Calculated properties

| Crystal | Space group | System | Functional | Remark | Result |
|---|---|---|---|---|---|
| CdGaSbTe | Pmn2₁ | temperature: 300 | Boltzmann equation in r²SCAN+rVV10 | - | isotropic average of the lattice thermal conductivity tensor at 300 K (Boltzmann transport, r2SCAN meta-GGA) 5.43 W/(m K); 300 K lattice thermal conductivity (LTC) in the lowest-κ direction from r2SCAN Boltzmann transport calculations 4.31 W/(m K); κL anisotropy (max/min) at 300 K from the r²SCAN phonon BTE 1.58; mean relative phonon linewidth at 300 K (BTE, r2SCAN) 1.29 %; relative coherence contribution to the lattice thermal conductivity at 300 K (BTE, r2SCAN) 1.10 % |
| silver zinc gallium sulfide AgZn₂GaS₄ | Pmn2₁ | temperature: 300 | Boltzmann equation in r²SCAN | - | isotropic average of the lattice thermal conductivity tensor at 300 K (Boltzmann transport, r2SCAN meta-GGA) 4.45 W/(m K); 300 K lattice thermal conductivity (LTC) in the lowest-κ direction from r2SCAN Boltzmann transport calculations 4.29 W/(m K); κL anisotropy (max/min) at 300 K from the r²SCAN phonon BTE 1.07; mean fractional phonon linewidth ⟨Γ/ω⟩ at T = 300 K from r²SCAN 1.7 %; proportion of the phonon thermal conductivity due to interband tunnelling at 300 K in r2SCAN 2.77 % |
| calcium tin telluride CaSn₄Te₅ | R3̄m | temperature: 300 | Boltzmann equation in r²SCAN+rVV10 | - | isotropic average of the lattice thermal conductivity tensor at 300 K (Boltzmann transport, r2SCAN meta-GGA) 1.09 W/(m K); 300 K lattice thermal conductivity (LTC) in the lowest-κ direction from r2SCAN Boltzmann transport calculations 0.98 W/(m K); κL anisotropy (max/min) at 300 K from the r²SCAN phonon BTE 1.17; mean relative phonon linewidth at 300 K (BTE, r2SCAN) 4.35 %; relative coherence contribution to the lattice thermal conductivity at 300 K (BTE, r2SCAN) 32.12 % |
| FeTaO4 | P2/c | temperature: 300 | Boltzmann equation in r²SCAN | without scattering by spins | isotropic average of the lattice thermal conductivity tensor at 300 K (Boltzmann transport, r2SCAN meta-GGA) 7.88 W/(m K); 300 K lattice thermal conductivity (LTC) in the lowest-κ direction from r2SCAN Boltzmann transport calculations 5.53 W/(m K); κL anisotropy (max/min) at 300 K from the r²SCAN phonon BTE 1.72 |
| Mg₂Zn₃SeS₄ | Cm | temperature: 300 | Boltzmann equation in r²SCAN+rVV10 | - | isotropic average of the lattice thermal conductivity tensor at 300 K (Boltzmann transport, r2SCAN meta-GGA) 10.45 W/(m K); lowest directional κL at 300 K (r2SCAN+vdW) 8.60 W/(m K); κL anisotropy (max/min) at 300 K from the r²SCAN phonon BTE 1.45; mean relative phonon linewidth at 300 K (BTE, r2SCAN) 1.25 %; relative coherence contribution to the lattice thermal conductivity at 300 K (BTE, r2SCAN) 1.18 % |
| Bi₂CdO₂Se₂ | P4̄m2 | temperature: 300 | Boltzmann equation in r²SCAN+rVV10 | - | isotropic average of the lattice thermal conductivity tensor at 300 K (Boltzmann transport, r2SCAN meta-GGA) 1.70 W/(m K); 300 K lattice thermal conductivity (LTC) in the lowest-κ direction from r2SCAN Boltzmann transport calculations 0.62 W/(m K); κL anisotropy (max/min) at 300 K from the r²SCAN phonon BTE 3.63; mean relative phonon linewidth at 300 K (BTE, r2SCAN) 4.55 %; relative coherence contribution to the lattice thermal conductivity at 300 K (BTE, r2SCAN) 10.07 % |
| cadmium beryllium telluride Cd₃BeTe₄ | I4̄2m | temperature: 300 | Boltzmann equation in r²SCAN | - | isotropic average of the lattice thermal conductivity tensor at 300 K (Boltzmann transport, r2SCAN meta-GGA) 4.34 W/(m K); 300 K lattice thermal conductivity (LTC) in the lowest-κ direction from r2SCAN Boltzmann transport calculations 3.85 W/(m K); κL anisotropy (max/min) at 300 K from the r²SCAN phonon BTE 1.19; mean fractional phonon linewidth ⟨Γ/ω⟩ at T = 300 K from r²SCAN 1.1 % |
| ScIn3S6 | I41/amd | temperature: 300 | Boltzmann equation in r²SCAN | - | isotropic average of the lattice thermal conductivity tensor at 300 K (Boltzmann transport, r2SCAN meta-GGA) 2.25 W/(m K); κL anisotropy (max/min) at 300 K from the r²SCAN phonon BTE 1.01; mean fractional phonon linewidth ⟨Γ/ω⟩ at T = 300 K from r²SCAN 2.7 %; relative coherence contribution to the lattice thermal conductivity at 300 K (BTE, r2SCAN) 13.17 % |
| AgMg2InTe4 | I-42m | temperature: 300 | Boltzmann equation in r²SCAN | - | isotropic average of the lattice thermal conductivity tensor at 300 K (Boltzmann transport, r2SCAN meta-GGA) 2.78 W/(m K); 300 K lattice thermal conductivity (LTC) in the lowest-κ direction from r2SCAN Boltzmann transport calculations 2.66 W/(m K); κL anisotropy (max/min) at 300 K from the r²SCAN phonon BTE 1.07; mean fractional phonon linewidth ⟨Γ/ω⟩ at T = 300 K from r²SCAN 1.5 % |